Simulation summary

formula; symmetry; method; remark; lowest zone-center optical phonon frequency (negative if imaginary) [cm^-1]
C2MnNb; P6_3/mmc; MACE-MPA-0 (machine-learned potential); -; 90.54
Li3Cl2I; I4/mmm; DFT (PBEsol); doubtful; -95.35